{"compound": "tetragonal Mg2CdZn2O5", "space_group": "I-4m2, no. 119", "system": "lithium substitutional on cadmium (LiCd), 1 of 5 replaced", "method": "GGA-PBEsol", "substitution energy [eV]": 0.06}
{"compound": "Sc2Rh5AlB2", "space_group": "P4/mbm", "system": "neutral Sc vacancy, 40-atom cell, from the pure elements", "method": "r²SCAN", "formation energy [eV]": 4.00}
{"compound": "rhombohedral SrPdF6 (11-20)", "space_group": "R-3m, no. 166", "system": "t_film = 14.5 Å", "method": "r²SCAN+rVV10", "ionization energy [eV]": 8.89}
{"compound": "rhombohedral BaLaTe2", "space_group": "R-3m, no. 166", "method": "MACE-MPA-0 (machine-learned potential)", "remark": "without LO-TO splitting", "highest zone-center phonon [cm⁻¹]": 116}
{"compound": "triclinic Pd5S", "space_group": "P-1, no. 2", "method": "r²SCAN", "bulk modulus [GPa]": 157}
{"compound": "PtSiSb", "space_group": "Pbca", "system": "neutral Pt-on-Si antisite, 24-atom cell, from the pure elements", "method": "AM05", "remark": "doubtful: it includes the strain energy of another functional's geometry", "formation energy [eV]": 2.06}
{"compound": "tetragonal NiAl5", "space_group": "P4/mmm, no. 123", "method": "MACE-MPA-0 (machine-learned potential)", "remark": "without LO-TO splitting", "highest zone-center phonon [cm⁻¹]": 280}
{"compound": "rhombohedral Al5P2As2Sb", "space_group": "R3m, no. 160", "method": "SevenNet-l3i5 (machine-learned potential)", "lowest optical phonon at the zone centre (negative if imaginary) [cm⁻¹]": 45.88}
{"compound": "hexagonal LiBa2CuP2 (11-20)", "space_group": "P-6m2, no. 187", "system": "t_film = 4.3 Å", "method": "HSE06", "calculated band gap [eV]": 1.03}
{"compound": "monoclinic In3Ga3Al2P2As6", "space_group": "C2, no. 5", "method": "PET-OMat-S (machine-learned potential)", "longitudinal speed of sound in a polycrystal [km/s]": 4.745, "transverse speed of sound in a polycrystal [km/s]": 2.708, "elastic Debye temperature [K]": 306.6}
{"compound": "orthorhombic MgVO3", "space_group": "Cmcm, no. 63", "system": "germanium substitutional on magnesium (Ge_Mg), 1 of 8 replaced", "method": "GGA-PBEsol", "net spin moment of the cell [μB]": 8, "largest spin moment on one atom [μB]": 0.780}
{"compound": "tetragonal V2MoGe2", "space_group": "P4/mbm, no. 127", "method": "PET-OMat-S (machine-learned potential)", "elastic constant C44 [GPa]": 91.74, "Poisson's ratio (Hill average)": 0.325, "longitudinal speed of sound in a polycrystal [km/s]": 5.824, "transverse speed of sound in a polycrystal [km/s]": 2.965, "elastic Debye temperature [K]": 404.5}
{"compound": "tetragonal IrNi3 (110)", "space_group": "P4/mmm, no. 123", "system": "t_film = 9.2 Å", "method": "r²SCAN", "calculated band gap [eV]": 0.00}
{"compound": "cubic Pt3In7", "space_group": "Im-3m, no. 229", "system": "aluminum substitutional on platinum (AlPt), 1 of 12 replaced", "method": "GGA-PBEsol", "density of states within about 0.4 eV of the Fermi level [states/eV per atom]": 0.224}
{"compound": "ordered NbW0.5Mo0.5", "system": "(110) film, ~9 Å thick, outermost Mo replaced by Cu", "method": "r²SCAN", "density of states within about 0.2 eV of the Fermi level [states/eV per atom]": 0.676}
{"compound": "cubic PtCuAl", "space_group": "F-43m, no. 216", "method": "PET-OMat-S (machine-learned potential)", "formation energy [eV per atom]": -0.45}